Calculated properties

crystal & symmetry & theory & Re ε$_{r}$ at 633 nm wavelength & imaginary dielectric function ε$_{2}$(633 nm) \\
\hline
ErSi (erbium monosilicide) & Pnma & r²SCAN & 7.5 & 13 \\
InNbTi$_{2}$ & P4/mmm & r²SCAN & 6.0 & 26 \\
Y3Pd8Au & R3m & r²SCAN & 2.5 & 20 \\
In$_{2}$Ca$_{4}$N & I4$_{1}$/amd & r²SCAN & 4.4 & 19 \\
AuTl$_{3}$O$_{6}$ & P$\bar{1}$ & r²SCAN & 9.3 & 3.0 \\
InPtBa & P2$_{1}$3 & r²SCAN & 5.5 & 12 \\
Al$_{8}$Pd$_{6}$Mg & R$\bar{3}$ & r²SCAN & -2.6 & 13 \\
TiPt2Au & P4/mmm & r²SCAN & 14 & 28 \\
Ga$_{2}$InIr & Cmcm & r²SCAN & 4.8 & 22 \\
ZnPtY$_{2}$ & P2$_{1}$/m & r²SCAN & -7.2 & 12 \\
A-site-ordered perovskite Mn$_{4}$Cu$_{3}$SmO$_{12}$ & - & r2SCAN+U & 6.0 & 3.8 \\
La5NiSn2 & Pbam & r²SCAN & 0.67 & 18 \\
MgPdAgGa & F-43m & r²SCAN & -9.4 & 1.4 \\
In$_{4}$PtSr & Cmcm & r²SCAN & -14 & 22 \\
ordered Pt$_{3}$In$_{0.75}$Al$_{0.25}$ & P4/mmm & r²SCAN & 5.5 & 40 \\
Pt$_{2}$BaSbAs & P2$_{1}$/m & r²SCAN & -5.0 & 12 \\
ZnMgCaSr & P4mm & r²SCAN & -5.6 & 9.8 \\
Ti4SiN3 & P63/mmc & r²SCAN & -11 & 24 \\
Zn$_{5}$Ag$_{2}$ & C2/m & r²SCAN & -22 & 22 \\
Ga$_{6}$Mg & P4/nbm & r²SCAN & -27 & 48 \\
MgNiGe & I4/mmm & r²SCAN & -1.8 & 13 \\
Sc5RuIn4 & P4/mmm & r²SCAN & 3.9 & 19 \\
GaCo$_{4}$Y & F$\bar{4}$3m & r²SCAN & 2.9 & 24 \\
Os$_{3}$MnZr$_{2}$ & R$\bar{3}$m & r²SCAN & 0.07 & 32 \\
Li4AgGe & Cmcm & r²SCAN & -6.0 & 15 \\
CoRuZnGa & I-4m2 & r²SCAN & -5.6 & 19 \\
YW2Si2 & I4/mmm & r²SCAN & 7.8 & 19 \\
Hf$_{5}$C$_{4}$O & C2/m & r²SCAN & 1.7 & 7.0 \\
Zn$_{2}$Cu$_{3}$La & P6/mmm & r²SCAN & -9.6 & 9.2 \\
AuBa$_{2}$P$_{2}$ & C2/m & r2SCAN+rVV10 & 11 & 11 \\
ZnCuRhTi & F$\bar{4}$3m & r²SCAN & 5.5 & 23 \\
In$_{2}$AuPtSr & P4/nmm & r²SCAN & -12 & 16 \\